First-principles data

RPBE//r2SCAN+rVV10 gives the reaction WF4* → WF3* + F* (further dissociation; following WF6 → WF5* + F* and then WF5* → WF4* + F*; the grafted W is bonded to four Mo of the surface) on bare Mo(110) surface (A = 1.12 nm² per surface cell) (remark: not checked against measurements) a reaction energy ΔE of 0.35 eV and a reaction energy for forming the product at the most favourable site found of -0.05 eV. RPBE//rev-vdW-DF2 gives dissociation of adsorbed CH₂OH into CHOH* and H* on Si-terminated CoSi₂(111) (remark: not checked against measurements) an energy of reaction with all species adsorbed separately of 0.17 eV. PBEsol on r2SCAN geometries predicts that Ga replacing Al at an intrinsic superlattice stacking fault with (111) fault plane in cubic scandium trialuminide (Pm3̄m, cubic) (1/3[1̄1̄2] translation across the fault plane) (remark: not checked against measurements) has a segregation energy at the site closest to the fault plane (negative = bound) of -0.011 eV. PBEsol ΔSCF on r2SCAN+rVV10 geometries predicts that a C atom (bonded to H, 2 C and Ru; one of 5 alike) of intact adsorbed (2,4-dimethylpentadienyl)(ethylcyclopentadienyl)ruthenium on hydroxylated monoclinic HfO₂(1̄11) surface (2.3 terminal OH/nm², 2.3 bridging OH/nm²) (θ = 0.76 nm⁻²) (remark: not checked against measurements) has a core-level C 1s binding-energy shift (relative to C bonded to H, 2 C and Ru in gaseous Ru(EtCp)(dmpd), 1.43, 1.43 and 2.19 Å from its heavy neighbours) of -0.03 eV. r2SCAN ΔSCF on r2SCAN+rVV10 geometries gives a surface Al atom (bonded to 6 Ru and 3 Al, and to 2 O and Ru of the adsorbate; 0.1 Å below the adsorbate-free surface's top heavy atom; one of 2 alike) beside intact adsorbed RuO4 on bare RuAl(110) (coverage 1.00 per nm²) (remark: its lab check passed, but had no case like this; partly dissociated, with a bond stretched by over 18%; its calibration, in a metal, may not carry over; at best metastable, as a reacted form is lower) an E_B(Al 2p3/2) (E_F = 0, calibrated to one experimental line) of 72.65 eV. DD-PBE0 on HSE06 geometries predicts that a Li–Si defect pair (Li_Zn–Si_Ga) in monoclinic IGZO (P2/m, monoclinic) (Ga and Zn ordered in rows, charge +1, spin 1/2, about C1 symmetry, nucleus: O with 1 Ga at 1.92 Å, 1 Li at 2.02 Å and 1 Zn at 2.03 Å, with the most spin) has an isotropic ¹⁷O HFCC of -50.4 MHz, an anisotropic ¹⁷O hyperfine coupling constant b (A∥ = a + 2b) of -128 MHz, a C_Q(¹⁷O) of -13.9 MHz and a Voronoi spin population of the atom of 0.851 electrons. r²SCAN predicts that MgIn (P4/mmm) (remark: not checked against measurements) has a λ of 0.488, a λ_tr (∥ a) of 0.426, a transport electron-phonon coupling constant λ_tr along c of 0.442 and an Allen-Dynes logarithmic average phonon frequency of 10.7 meV. PBEsol on r2SCAN+rVV10 geometries gives Ti-site-substituted SrTiO₃ in the perovskite structure (1 C per 8 f.u.) (stress-free, space group P1, pseudocubic axes a ≤ b ≤ c) (remark: not checked against measurements) a site-averaged aa component of the C Born effective charge tensor of 2.17 e, a mean Born effective charge Z*_bb of C of 2.62 e, a mean carbon Born dynamical charge along c of 2.88 e, a site-averaged aa component of the O Born effective charge tensor of -2.77 e, a mean Born effective charge Z*_bb of O of -2.80 e and a mean oxygen Born dynamical charge along c of -2.79 e.